First-principles data

RPBE + transition-state theory with r2SCAN vibrations run on hexagonal Pd2Si (space group No. 189), 0.2 at.% excess Si (remark: the same calculation in r2SCAN missed its lab check on diffusion in compounds; the vibrations may not be converged with the k-points; the crystal distorts easily, so it may depend on the cell; may be far off, as the crystal is nearly unstable; a lower path may exist) finished: log10 D_Si (cm²/s) at 100 °C, ∥ c, net transport, not tracer = -5.6, log10 D_Si (cm²/s) at 300 °C, ∥ c, net transport, not tracer = -5.6, log10 D_Si (cm²/s) at 400 °C, ∥ c, net transport, not tracer = -5.6